DFT results

r2SCAN gives Ca₄ZnGa₃ (space group Pmm2) a Zn 3d PDOS per atom integrated over occupied states of 10, a Zn 3d-band center vs. E_F (occupied states) of -7.21 eV, a Ga 4s PDOS per atom integrated over occupied states of 1.5, a Ga 4s-band center vs. E_F (occupied states) of -5.94 eV, a Ga 4p PDOS per atom integrated over occupied states of 3.0 and a Ga 4p-band center vs. E_F (occupied states) of -1.60 eV.
r2SCAN predicts that Y₇Co₂S₂ (space group Imm2) has an Y 4d PDOS per atom integrated over occupied states of 2.1, an Y 4d-band center vs. E_F (occupied states) of -1.70 eV, a Co 3d PDOS per atom integrated over occupied states of 7.8, a Co 3d-band center vs. E_F (occupied states) of -1.90 eV, a S 3p PDOS per atom integrated over occupied states of 4.7 and a S 3p-band center vs. E_F (occupied states) of -4.85 eV.
r²SCAN+U predicts that CoMn(PO₄)₂ (space group P1) has a Co 3d PDOS per atom integrated over occupied states of 7.0, a Co 3d-band center vs. VBM (occupied states) of -3.85 eV, a Mn 3d PDOS per atom integrated over occupied states of 4.8, a Mn 3d-band center vs. VBM (occupied states) of -4.75 eV, a P 3p PDOS per atom integrated over occupied states of 1.0 and a P 3p-band center vs. VBM (occupied states) of -6.08 eV.
r²SCAN+rVV10 gives C₇H₃AgN₂O₂S (space group P2₁/c) an Ag 4d PDOS per atom integrated over occupied states of 9.9, an Ag 4d-band center vs. VBM (occupied states) of -1.78 eV, a C 2p PDOS per atom integrated over occupied states of 2.6, a C 2p-band center vs. VBM (occupied states) of -5.50 eV, an O 2p PDOS per atom integrated over occupied states of 4.7 and an O 2p-band center vs. VBM (occupied states) of -3.35 eV.
r2SCAN predicts that Hf₂NbFe₈Al (space group R3m) has a Hf 5d PDOS per atom integrated over occupied states of 3.2, a Hf 5d-band center vs. E_F (occupied states) of -2.51 eV, a Nb 4d PDOS per atom integrated over occupied states of 4.3, a Nb 4d-band center vs. E_F (occupied states) of -2.59 eV, a Fe 3d PDOS per atom integrated over occupied states of 6.8 and a Fe 3d-band center vs. E_F (occupied states) of -2.48 eV.
r2SCAN gives Sc₆BiSb₃As₂ (space group C2/m) a Sb 5s PDOS per atom integrated over occupied states of 1.6, a Sb 5s-band center vs. E_F (occupied states) of -9.33 eV, a Sb 5p PDOS per atom integrated over occupied states of 4.0, a Sb 5p-band center vs. E_F (occupied states) of -2.46 eV, an As 4s PDOS per atom integrated over occupied states of 1.6 and an As 4s-band center vs. E_F (occupied states) of -10.93 eV.
r2SCAN predicts that La₂PtGa₃ (space group Fmmm) has a Ga 4s PDOS per atom integrated over occupied states of 1.1, a Ga 4s-band center vs. E_F (occupied states) of -6.48 eV, a Ga 4p PDOS per atom integrated over occupied states of 2.2 and a Ga 4p-band center vs. E_F (occupied states) of -2.24 eV.
r2SCAN predicts that Ag2AuF8 (space group C2/m) has an Ag 4d PDOS per atom integrated over occupied states of 9.4, an Ag 4d-band center vs. E_F (occupied states) of -2.11 eV, an Au 5d PDOS per atom integrated over occupied states of 8.1, an Au 5d-band center vs. E_F (occupied states) of -5.59 eV, a F 2p PDOS per atom integrated over occupied states of 5.6 and a F 2p-band center vs. E_F (occupied states) of -3.65 eV.